DFT results

Li substituting for Cu in CuSiO3 in Pmma (1 in 8) was studied in rVV10 (remark: not the ground state), where its total spin moment ms of the cell equals 6 Bohr magnetons and its largest atomic spin magnetic moment equals 0.623 Bohr magnetons.

CsRbV2N4 in F-43m was studied in optB86b-vdW (remark: doubtful: the cell and its end members may not have kept one structure), where its E_mix (ref. RbVN2 and CsVN2, both I-42d) equals 3.428 meV per atom.

Within HSE06, Ta2Fe3Co in P63/mmc (remark: doubtful: it includes the strain energy of another functional's geometry) is found to have an E_f of -0.04 eV/atom.

Within PET-OMat-S (machine-learned potential), MnSbTe in P21/c, No. 14 is found to have a G_VRH of 42.70 GPa, a polycrystalline Young's modulus (Hill) of 111.3 GPa, a Poisson's ratio (Hill) of 0.303, a longitudinal wave velocity of the polycrystalline aggregate of 4.383 km/s, a polycrystalline transverse sound velocity of 2.328 km/s and a θD from the mean sound velocity of 279.1 K.

Within PET-OMat-S (machine-learned potential), a neutral phosphorus vacancy defect (site 6 of 7) in Ga4B3P7 in Cm, No. 8 (42 atoms per supercell, pure elements as reference) is found to have a formation energy of 2.39 eV.

Within r2SCAN, the (010) surface of SrHOBr in C2/m (10.6 Å film) is found to have a surface formation energy of 0.45 J m⁻².

A cadmium-on-silver substitution in Ca2AgAl7 in P-4m2, No. 115 (1-in-4 replacement) was studied in LDA, where its electronic DOS in a window of about ±0.4 eV centered on the Fermi energy equals 0.266 states/eV per atom.

Within PBEsol, Ti substituting for Nb (site 2 of 2) in TaNb2WP4 in Pmm2 (1 in 8) is found to have an electronic DOS in a window of about ±0.4 eV centered on the Fermi energy of 0.316 states/eV per atom.

Within PBEsol, a Ni2Al5(001) slab in C2/c, No. 15 (t_film = 9.9 Å) is found to have an electronic DOS in a window of about ±0.2 eV centered on the Fermi energy of 0.392 states/eV per atom.

Fe2P-type Pd2Ge was studied in HSE12s+SOC, where its electronic DOS in a window of about ±0.4 eV centered on the Fermi energy equals 0.182 states/eV per atom.

Sc4PdAg3 in P4/mmm was studied in r2SCAN+D3(BJ), where its electronic DOS in a window of about ±0.4 eV centered on the Fermi energy equals 0.790 states/eV per atom.

Within PET-MAD-S 1.6 (machine-learned potential), Hf4Zr2S3 in P-1, No. 2 is found to have a polycrystalline transverse sound velocity of 2.760 km/s and a θD from the mean sound velocity of 338.6 K.

Within HSE06, Pb2CN2Cl2 in C2/m is found to have an E_f of -0.49 eV/atom.

Within SCAN+rVV10, Ag2Hg6BiSbO12 in R-3, No. 148 is found to have a hole effective mass (harmonic mean over directions) of 1.498 m₀.

Ag2SnS2Te in Cmc21, No. 36 was studied in B3PW91, where its calculated band gap Eg equals 1.35 eV.

The (11-20) surface of CsAcS2 in R3m (8.8 Å film) was studied in PBEsol, where its surface formation energy equals 0.57 J m⁻².

Within LDA, a niobium-on-titanium substitution in Sr3Ti2RuO9 in Cmmm, No. 65 (1-in-4 replacement) (remark: doubtful) is found to have a spin polarization near the Fermi level of -5.76 %.

Within BEEF-vdW, a free-standing 2D crystal of In7GaSe5S3 in Pm, No. 6 (1-layer slab) (remark: doubtful) is found to have an ionization energy of 6.25 eV.

Within HISS, a BaV2F6(11-20) slab in P-31m, No. 162 (t_film = 11.0 Å) (remark: not the ground state) is found to have a net spin moment of 0.67 μB per atom.

The (110) surface of Sr2AuSb in Fm-3m (5.5 Å film) was studied in PBEsol, where its ionization energy equals 3.05 eV.

a NbCr(110) slab in Pm-3m, No. 221 (t_film = 4.3 Å) was studied in rVV10, where its electronic DOS in a window of about ±0.2 eV centered on the Fermi energy equals 1.395 states/eV per atom, its spin polarization near the Fermi level equals -5.37 % and its largest atomic spin magnetic moment equals 1.463 Bohr magnetons.

A neutral oxygen vacancy defect (site 3 of 4) in MgZnO2 in Cmmm, No. 65 (24 atoms per supercell, pure elements as reference) was studied in PBEsol, where its formation energy equals 4.78 eV.

Within HSE06, the (10-10) surface of In2S in P31m (22.8 Å film) (remark: doubtful: it includes the strain energy of another functional's geometry) is found to have a surface formation energy of 0.25 J m⁻².

A free-standing 2D crystal of TaPtS2Se2 in Cm, No. 8 (1-layer slab) was studied in LDA, where its electronic DOS in a window of about ±0.2 eV centered on the Fermi energy equals 0.654 states/eV per atom.